CuAl5, (110) film, about 9 Å thick ({111} on the underlying cubic axes), with Mg for the outermost Al by DFT (PBEsol) → WF 3.73 eV